Simulation summary

Q: What does TASK give for interstitial H near the interface of amorphous SiO2 on monolayer MoS2 (0.4 Å into the monolayer MoS2 from interface 1, bonded to 1 O at charge +1, bonded to 1 S at charge -1) (remark: one site in one model; its depth differs with its charge; the same calculation in HSE06 missed its lab check)?
A: The thermodynamic charge transition level ε(+1/0) relative to the valence band maximum of monolayer MoS2 is 1.36 eV.

Q: What does TASK give for sulfur on the oxygen site near the a-HfO2/1L-MoS2 interface (5.5 Å into the amorphous HfO2 from interface 2, at a site bonded to 3 Hf) (remark: one site in one model; a metastable level in HSE06; the same calculation in HSE06 missed its lab check)?
A: The thermodynamic charge transition level ε(+1/0) relative to the valence band maximum of monolayer MoS2 is 0.79 eV.

Q: What does HSE06+D3(BJ) give for the sulfur vacancy near the interface between hexagonal BN and monolayer MoS2 (1.5 Å into the monolayer MoS2 from interface 1) (remark: one site in one model; the defect moves or rebonds away from this site; includes a wider rearrangement of the stack; this method missed its lab check)?
A: The thermodynamic charge transition level ε(+1/0) relative to the valence band maximum of monolayer MoS2 is 0.07 eV.

Q: What does HISS give for molybdenum on the aluminum site near the a-Al2O3/1L-MoS2 interface (2.0 Å into the amorphous Al2O3 from interface 1, at a site bonded to 4 O) (remark: one site in one model; includes a wider rearrangement of the stack; the defect moves or rebonds away from this site; not converged with the cell's size; an unsure charge correction; the same calculation in HSE06 missed its lab check)?
A: The thermodynamic charge transition level ε(+3/+2) relative to the valence band maximum of monolayer MoS2 is 0.18 eV.